Simulation summary

BaIr6Ga12 (R-3m) was studied in r²SCAN, where its interband contribution to ε_2 at 3 eV equals 13 and its interband contribution to ε_2 at 5 eV equals 11. Sc3MnRh4 (R-3m) was studied in r²SCAN, where its interband contribution to ε_2 at 0.5 eV equals 41, its interband contribution to ε_2 at 0.75 eV equals 55, its interband contribution to ε_2 at 1 eV equals 48, its interband contribution to ε_2 at 1.25 eV equals 37, its interband contribution to ε_2 at 1.5 eV equals 26 and its interband contribution to ε_2 at 2 eV equals 14. Within r²SCAN, ScZr2Ir4Zn (R-3m) is found to have an interband contribution to ε_2 at 0.5 eV of 55, an interband contribution to ε_2 at 0.75 eV of 32, an interband contribution to ε_2 at 1 eV of 33, an interband contribution to ε_2 at 1.25 eV of 36, an interband contribution to ε_2 at 1.5 eV of 21 and an interband contribution to ε_2 at 2 eV of 15. Within r²SCAN, TiNb5Pt2 (P-4m2) is found to have an interband contribution to ε_2 at 3 eV of 16 and an interband contribution to ε_2 at 5 eV of 13. Yb2Ni3B6 (Cmmm) was studied in r²SCAN, where its interband contribution to ε_2 at 3 eV equals 10 and its interband contribution to ε_2 at 5 eV equals 5.2. Pd9InAl2 (P4/mmm) was studied in r²SCAN, where its interband contribution to ε_2 at 0.5 eV equals 33, its interband contribution to ε_2 at 0.75 eV equals 23, its interband contribution to ε_2 at 1 eV equals 23, its interband contribution to ε_2 at 1.25 eV equals 26, its interband contribution to ε_2 at 1.5 eV equals 25 and its interband contribution to ε_2 at 2 eV equals 32. Within r²SCAN, CaSc4Ag5 (P4/mmm) is found to have an interband contribution to ε_2 at 0.5 eV of 87, an interband contribution to ε_2 at 0.75 eV of 24, an interband contribution to ε_2 at 1 eV of 9.3, an interband contribution to ε_2 at 1.25 eV of 8.5, an interband contribution to ε_2 at 1.5 eV of 7.6 and an interband contribution to ε_2 at 2 eV of 6.4. Li4ZnAl3 (P-4m2) was studied in r²SCAN, where its interband contribution to ε_2 at 3 eV equals 31 and its interband contribution to ε_2 at 5 eV equals 2.9. Within r²SCAN, Ta2Ir3B5 (Imm2) is found to have an interband contribution to ε_2 at 0.5 eV of 43, an interband contribution to ε_2 at 0.75 eV of 33, an interband contribution to ε_2 at 1 eV of 30, an interband contribution to ε_2 at 1.25 eV of 30, an interband contribution to ε_2 at 1.5 eV of 24 and an interband contribution to ε_2 at 2 eV of 24. Mg6InGa5 (Immm) was studied in r²SCAN, where its interband contribution to ε_2 at 3 eV equals 12 and its interband contribution to ε_2 at 5 eV equals 1.8. Within r²SCAN+rVV10, Ca2Zn3Bi4 (Cmce) is found to have an interband contribution to ε_2 at 0.5 eV of 37, an interband contribution to ε_2 at 0.75 eV of 28, an interband contribution to ε_2 at 1 eV of 18, an interband contribution to ε_2 at 1.25 eV of 16, an interband contribution to ε_2 at 1.5 eV of 21 and an interband contribution to ε_2 at 2 eV of 33. La3TiSb5 (P63/mcm) was studied in r²SCAN+rVV10, where its interband contribution to ε_2 at 0.5 eV equals 28, its interband contribution to ε_2 at 0.75 eV equals 25, its interband contribution to ε_2 at 1 eV equals 17, its interband contribution to ε_2 at 1.25 eV equals 17, its interband contribution to ε_2 at 1.5 eV equals 21 and its interband contribution to ε_2 at 2 eV equals 18. Pd2PtBi4 (C2/m) was studied in r²SCAN+rVV10, where its interband contribution to ε_2 at 0.5 eV equals 85, its interband contribution to ε_2 at 0.75 eV equals 71, its interband contribution to ε_2 at 1 eV equals 61, its interband contribution to ε_2 at 1.25 eV equals 41, its interband contribution to ε_2 at 1.5 eV equals 31 and its interband contribution to ε_2 at 2 eV equals 20. NiRh4Pd (P4/mmm) was studied in r²SCAN, where its interband contribution to ε_2 at 0.5 eV equals 200, its interband contribution to ε_2 at 0.75 eV equals 109, its interband contribution to ε_2 at 1 eV equals 74, its interband contribution to ε_2 at 1.25 eV equals 54, its interband contribution to ε_2 at 1.5 eV equals 42 and its interband contribution to ε_2 at 2 eV equals 27. Ni4Rh3 (I4/mmm) was studied in r²SCAN, where its interband contribution to ε_2 at 3 eV equals 13 and its interband contribution to ε_2 at 5 eV equals 5.0. NiZr2N2 (I4/mmm) was studied in r²SCAN, where its interband contribution to ε_2 at 3 eV equals 8.8 and its interband contribution to ε_2 at 5 eV equals 11. Within r²SCAN, YMgSi3 (Cmcm) is found to have an interband contribution to ε_2 at 3 eV of 14 and an interband contribution to ε_2 at 5 eV of 8.7. Within r²SCAN+rVV10, Ta3CSe3 (R-3) is found to have an interband contribution to ε_2 at 0.5 eV of 16, an interband contribution to ε_2 at 0.75 eV of 18, an interband contribution to ε_2 at 1 eV of 19, an interband contribution to ε_2 at 1.25 eV of 21, an interband contribution to ε_2 at 1.5 eV of 16 and an interband contribution to ε_2 at 2 eV of 11. Within r²SCAN, Pr3Pt4 (R-3) is found to have an interband contribution to ε_2 at 0.5 eV of 63, an interband contribution to ε_2 at 0.75 eV of 36, an interband contribution to ε_2 at 1 eV of 32, an interband contribution to ε_2 at 1.25 eV of 29, an interband contribution to ε_2 at 1.5 eV of 23 and an interband contribution to ε_2 at 2 eV of 22. Within r²SCAN, Ag4Te2Se (C2/m) is found to have an interband contribution to ε_2 at 0.5 eV of 6.8, an interband contribution to ε_2 at 0.75 eV of 5.6, an interband contribution to ε_2 at 1 eV of 7.3, an interband contribution to ε_2 at 1.25 eV of 8.5, an interband contribution to ε_2 at 1.5 eV of 12 and an interband contribution to ε_2 at 2 eV of 10. Within r²SCAN, C15 NbCo2 (Fd-3m) is found to have an interband contribution to ε_2 at 0.5 eV of 130, an interband contribution to ε_2 at 0.75 eV of 103, an interband contribution to ε_2 at 1 eV of 59, an interband contribution to ε_2 at 1.25 eV of 49, an interband contribution to ε_2 at 1.5 eV of 32 and an interband contribution to ε_2 at 2 eV of 28. Within r²SCAN, CaIn2Ga4 (Cmcm) is found to have an interband contribution to ε_2 at 3 eV of 17 and an interband contribution to ε_2 at 5 eV of 4.9. Within r²SCAN, Sc6Zn23Si (Fm-3m) is found to have an interband contribution to ε_2 at 0.5 eV of 100, an interband contribution to ε_2 at 0.75 eV of 77, an interband contribution to ε_2 at 1 eV of 51, an interband contribution to ε_2 at 1.25 eV of 33, an interband contribution to ε_2 at 1.5 eV of 23 and an interband contribution to ε_2 at 2 eV of 22. Within r²SCAN+rVV10, AuAs3Te4 (I4/mmm) is found to have an interband contribution to ε_2 at 0.5 eV of 191, an interband contribution to ε_2 at 0.75 eV of 78, an interband contribution to ε_2 at 1 eV of 32, an interband contribution to ε_2 at 1.25 eV of 24, an interband contribution to ε_2 at 1.5 eV of 22 and an interband contribution to ε_2 at 2 eV of 15. Ir3PdSi4 (Pm) was studied in r²SCAN, where its interband contribution to ε_2 at 3 eV equals 14 and its interband contribution to ε_2 at 5 eV equals 12. Within r²SCAN, Pd8Si2S (C2/m) is found to have an interband contribution to ε_2 at 0.5 eV of 79, an interband contribution to ε_2 at 0.75 eV of 39, an interband contribution to ε_2 at 1 eV of 23, an interband contribution to ε_2 at 1.25 eV of 22, an interband contribution to ε_2 at 1.5 eV of 21 and an interband contribution to ε_2 at 2 eV of 19. Zr6RhZn (R-3) was studied in r²SCAN, where its interband contribution to ε_2 at 0.5 eV equals 94, its interband contribution to ε_2 at 0.75 eV equals 71, its interband contribution to ε_2 at 1 eV equals 48, its interband contribution to ε_2 at 1.25 eV equals 42, its interband contribution to ε_2 at 1.5 eV equals 37 and its interband contribution to ε_2 at 2 eV equals 27. Within r²SCAN+rVV10, La2AuTe (Cmcm) is found to have an interband contribution to ε_2 at 0.5 eV of 64, an interband contribution to ε_2 at 0.75 eV of 39, an interband contribution to ε_2 at 1 eV of 25, an interband contribution to ε_2 at 1.25 eV of 15, an interband contribution to ε_2 at 1.5 eV of 9.7 and an interband contribution to ε_2 at 2 eV of 6.6. ZrNbSn (I4/mmm) was studied in r²SCAN, where its interband contribution to ε_2 at 0.5 eV equals 46, its interband contribution to ε_2 at 0.75 eV equals 42, its interband contribution to ε_2 at 1 eV equals 30, its interband contribution to ε_2 at 1.25 eV equals 26, its interband contribution to ε_2 at 1.5 eV equals 26 and its interband contribution to ε_2 at 2 eV equals 22. Within r²SCAN, BaAu (Pm-3m) is found to have an interband contribution to ε_2 at 3 eV of 1.5 and an interband contribution to ε_2 at 5 eV of 5.6. Within r²SCAN+rVV10, Ra2NiSb2 (C2/m) is found to have an interband contribution to ε_2 at 0.5 eV of 12, an interband contribution to ε_2 at 0.75 eV of 6.2, an interband contribution to ε_2 at 1 eV of 6.3, an interband contribution to ε_2 at 1.25 eV of 15, an interband contribution to ε_2 at 1.5 eV of 16 and an interband contribution to ε_2 at 2 eV of 9.1. Within r²SCAN, SrIrGa4 (Cmcm) is found to have an interband contribution to ε_2 at 0.5 eV of 87, an interband contribution to ε_2 at 0.75 eV of 69, an interband contribution to ε_2 at 1 eV of 46, an interband contribution to ε_2 at 1.25 eV of 33, an interband contribution to ε_2 at 1.5 eV of 27 and an interband contribution to ε_2 at 2 eV of 19.